Simulation summary

DFT-PBEsol predicts that RuFeIr4 [Pmmm] has a net spin moment of 0.32 Bohr magnetons per atom.
DFT-PBEsol gives ScMn3Ag12 [P4/mmm] (remark: not the ground state) a DOS within ~0.4 eV of E_F of 0.683 states/eV per atom, a spin polarisation of the electronic states near the Fermi level of -50.70 % and a maximum atom-resolved spin moment of 4.064 μB.
mBEEF predicts that B2 AlRh [Pm3̄m, No. 221] (-0.75% biaxial strain in the (001) plane) has a calculated E_g of 0.00 eV.
PET-OMAD-S (machine-learned potential) predicts that orthorhombic Cd₄MgS₄Te [Imm2, No. 44] has a wavenumber of the lowest-lying optical phonon at the Brillouin zone centre (negative if imaginary) of 31.92 1/cm.